Formula, Symmetry, Functional, Result, expt.
La6Co13Sb, No. 140, r2SCAN, average Bader charge of La 1.05 e; average Bader charge of Co -0.34 e; average Bader charge of Sb -1.88 e, -
ThPuCl6, R-3, r2SCAN+rVV10, electron effective mass in the ab plane 14 m_e; electron effective mass m_e* along the c direction 14 m_e, -
NiRuRh6, P4/mmm, r2SCAN, average spin moment m_s per Ni site including the moments it induces 1.17 Bohr magnetons, -
ZrPtSb, No. 62, r2SCAN, g(E_F) 0.69 per eV per atom, -
ZrAgZn, No. 194, r2SCAN, Drude plasma energy ħΩ_p 4.64 eV; root-mean-square Fermi velocity 5.62 ×10⁵ m/s; ρ_0 × λ 13.5 ×10⁻¹⁶ Ω m²; minimum plasma frequency 2.63 eV; Drude plasma energy (maximum over directions) 7.12 eV; ρ_0λ along the best axis 6.05 ×10⁻¹⁶ Ω m², -
trigonal BiF3, -, r2SCAN shifted to the HSE06 gap, zero-frequency electronic refractive index 1.88; optical dielectric constant 3.52; refractive index at 589 nm 1.91; birefringence Δn at long wavelengths 0.009; birefringence value (Δn) at λ = 589 nm 0.010; Abbe's number 42, "BiF3 (cubic, Fm-3m): refractive index = 1.74 (at 589 nm)"
Sr4CaYCu4Ga2O14, No. 5, r2SCAN, average Bader charge of Sr 1.61 e; average Bader charge of Ca 1.58 e; average Bader charge of Y 2.23 e; average Bader charge of Cu 1.12 e; average Bader charge of Ga 1.84 e; average Bader charge of O -1.32 e, -
CaPd3P, No. 129, r2SCAN, ρλ along the worst axis 21.3 ×10⁻¹⁶ Ω m², -
Hf(BH4)4, No. 215, r2SCAN+rVV10, cohesion energy calculated with SO coupling 3.48 eV/atom, -
Sr3Rh2Cu, No. 167, r2SCAN, V/N 26.8 Å³/atom, -
C22H12N2, No. 14, r2SCAN+rVV10, effective electron mass in the b direction 1.8 m_e; electron effective mass along a 2.9 m_e; out-of-plane (⊥ ab) electron effective mass m* 14 m_e, -
MnFePd4Ga2, No. 123, r2SCAN, saturation magnetisation μ_0M_s 0.80 T; electron spin polarisation at ε_F -13 %, -